First-principles data

DFT-r2SCAN run on InZr2N [#166] finished: average Bader charge of Zr = 1.48 e, average Bader charge of In = -0.98 e, average Bader charge of N = -1.98 e
DFT-r2SCAN run on LaPd6P4 [P-6m2] finished: average Bader charge of La = 1.62 e, average Bader charge of Pd = -0.07 e, average Bader charge of P = -0.30 e
DFT-r2SCAN run on SnZnAg6Ba2 [#166] finished: average Bader charge of Ba = 1.32 e, average Bader charge of Ag = -0.41 e, average Bader charge of Zn = 0.14 e, average Bader charge of Sn = -0.29 e
r2SCAN+U+rVV10 run on Ni3MgF8 [#166] finished: average Bader charge of Mg = 1.79 e, average Bader charge of Ni = 1.48 e, average Bader charge of F = -0.78 e
r2SCAN+rVV10 run on C13H13ClN4O7 [#2] finished: average Bader charge of C = 0.33 e, average Bader charge of H = 0.20 e, average Bader charge of O = -0.93 e, average Bader charge of N = -0.91 e, average Bader charge of Cl = 3.29 e
DFT-r2SCAN run on Pd4MgY [#216] finished: average Bader charge of Y = 1.73 e, average Bader charge of Mg = 1.50 e, average Bader charge of Pd = -0.81 e
DFT-r2SCAN run on Au2PtBa3 [#65] finished: average Bader charge of Ba = 1.24 e, average Bader charge of Pt = -1.46 e, average Bader charge of Au = -1.13 e
DFT-r2SCAN run on LiCs2F3 [#12] finished: average Bader charge of Cs = 0.90 e, average Bader charge of Li = 0.90 e, average Bader charge of F = -0.90 e